* Sn2RhMg (space group Cmcm, orthorhombic): DFT (r2SCAN) ΔHf -0.40 eV/atom
* Pt9MnLi2 (space group P4/mmm, tetragonal): DFT (r2SCAN) ΔHf -0.47 eV/atom